crystal	symmetry	system	method	Sb IS vs. InSb [mm/s]	signed quadrupole coupling constant (QCC) of Sb [mm/s]	electric field gradient V_zz at Sb [×10²¹ V/m²]	asymmetry parameter η of the Sb EFG tensor
Zr₅Al₂Sb	I4/mcm	121Sb Mössbauer spectrum	r2SCAN	2.31	-0.93	2.12	0.00